Relaxed structures from a DFT study of interstitial O in InAl3As4 (P-43m)

They can include metastable forms and reference structures, such as a clean host or a free molecule. Learned potentials proposed many of the starting structures, and made any amorphous part.

A periodic cell (Al18As24In6O, charge -2), relaxed in DD-RSH-CAM with forces of up to 0.24 eV/Å left:
49
Lattice="-5.7807 -5.7807 5.7807 -5.7807 5.7807 5.7807 -5.7807 0 -11.5614" pbc="T T T"
As -7.358 1.535 -7.265
As -9.948 -1.617 -7.147
In -5.705 0.048 -5.878
In -11.512 -0.044 -5.794
Al -8.712 2.904 -5.735
Al -8.389 -3.164 -5.352
As -10.315 -4.25 -4.259
As -7.279 -1.243 -4.279
As -10.128 1.552 -4.241
Al -11.669 -2.83 -2.852
Al -8.704 0.097 -2.853
Al -5.835 2.905 -2.857
Al -2.988 -0.016 -2.817
Al -11.564 2.98 -2.829
As -4.407 -1.625 -1.606
As -9.938 4.407 -1.629
As -10.04 -1.513 -1.518
As -13.055 1.525 -1.514
As -7.314 1.551 -1.427
As -7.311 -4.246 -1.247
In -11.55 0.001 -0.003
In -5.761 -0.046 -0.041
In -0.119 -0.015 -0.013
Al -8.743 2.976 -0.006
Al -8.707 -2.822 0.115
As -13.073 -1.513 1.503
As -1.579 -1.494 1.541
As -10.036 1.523 1.503
As -4.324 1.504 1.524
As -10.1 -4.244 1.555
As -7.287 -1.438 1.578
O -13.193 1.62 1.635
As -7.34 4.284 1.573
Al -14.188 0.42 2.624
Al -11.986 2.615 2.612
Al -8.68 0.067 2.933
Al -5.824 2.891 2.926
Al -5.771 -2.812 2.978
Al -2.982 -0.02 2.958
As -7.35 -4.241 4.271
As -10.089 -1.471 4.297
As -7.296 1.522 4.36
Al -8.715 -2.872 5.813
Al -8.751 2.953 5.777
In -11.563 -0.018 5.894
As -7.347 -1.44 7.291
As -10.091 1.557 7.336
Al -8.699 0.065 8.697
As -10.084 -1.479 10.076

A periodic cell (Al18As24In6O, charge -1, net moment 1 μB), relaxed in DD-RSH-CAM with forces of up to 0.18 eV/Å left:
49
Lattice="-5.7807 -5.7807 5.7807 -5.7807 5.7807 5.7807 -5.7807 0 -11.5614" pbc="T T T"
As -7.378 1.531 -7.266
As -9.949 -1.612 -7.162
In -5.722 0.04 -5.903
In -11.51 -0.064 -5.79
Al -8.715 2.9 -5.73
Al -8.397 -3.181 -5.339
As -10.334 -4.245 -4.255
As -7.271 -1.25 -4.262
As -10.133 1.545 -4.249
Al -2.933 0.037 -2.903
Al -8.729 0.089 -2.856
Al -5.84 2.908 -2.864
Al -11.685 -2.829 -2.847
Al -14.471 0.057 -2.847
Al -11.559 2.968 -2.835
As -9.943 4.41 -1.634
As -10.051 -1.51 -1.511
As -4.275 -1.495 -1.474
As -13.052 1.535 -1.503
As -7.341 1.56 -1.451
As -7.304 -4.243 -1.232
In -11.556 0.01 0.009
In -5.856 -0.006 -0.002
In -0.114 -0.011 -0.023
Al -8.741 2.99 -0.012
Al -8.718 -2.818 0.109
As -10.126 -4.246 1.529
As -13.078 -1.511 1.508
As -1.567 -1.487 1.54
As -4.322 1.503 1.515
As -10.025 1.564 1.539
As -7.316 -1.449 1.595
O -13.234 1.588 1.63
As -7.326 4.278 1.552
Al -14.223 0.404 2.632
Al -12.057 2.553 2.57
Al -2.987 -0.024 2.948
Al -5.817 2.899 2.928
Al -5.759 -2.804 2.976
Al -8.688 0.065 2.952
As -7.345 -4.235 4.266
As -10.094 -1.478 4.292
As -7.274 1.506 4.349
As -4.302 4.297 4.301
Al -8.716 -2.871 5.802
Al -8.691 2.873 5.826
In -11.543 -0.02 5.89
As -7.358 -1.444 7.294
As -10.087 1.542 7.353

A periodic cell (Al18As24In6O, charge +1, net moment 1 μB), relaxed in DD-RSH-CAM:
49
Lattice="-5.7807 -5.7807 5.7807 -5.7807 5.7807 5.7807 -5.7807 0 -11.5614" pbc="T T T"
As -7.332 1.452 -7.413
Al -8.769 2.841 -6.005
Al -8.704 -2.845 -5.801
In -5.849 0.05 -5.813
As -10.105 -4.234 -4.328
As -7.316 -1.474 -4.301
As -10.066 1.563 -4.324
Al -11.607 -2.871 -2.918
Al -5.836 -2.828 -2.885
Al -8.702 0.042 -2.95
Al -2.924 0.038 -2.908
Al -11.6 2.917 -2.948
As -10.059 -1.499 -1.538
As -4.306 -1.466 -1.535
As -13.124 1.539 -1.534
As -7.324 1.546 -1.546
As -10.108 4.308 -1.537
As -7.303 -4.177 -1.435
In -11.472 0.139 -0.144
Al -8.702 2.941 -0.053
Al -8.691 -2.808 0.049
In -5.809 0.029 -0.026
In -0.032 -0.003 -0.04
O -13.37 -1.934 0.495
As -10.09 -4.247 1.474
As -7.297 -1.447 1.519
As -4.312 1.522 1.477
As -7.349 4.302 1.477
As -10.064 1.559 1.552
As -12.798 -1.166 1.927
Al -2.939 -0.033 2.81
Al -5.847 2.9 2.827
Al -5.808 -2.87 2.886
Al -8.667 0.023 2.915
Al -11.399 -2.904 3.037
Al -14.57 0.212 3.007
As -4.369 4.297 4.169
As -7.314 -4.252 4.26
As -4.307 -1.486 4.253
As -7.307 1.537 4.262
As -9.994 -1.45 4.37
Al -8.715 2.904 5.737
Al -8.644 -2.883 5.821
In -11.591 0.029 5.802
In -5.795 0.03 5.757
As -7.324 4.27 7.223
As -7.29 -1.459 7.283
As -10.086 1.544 7.271
Al -8.718 0.016 8.634
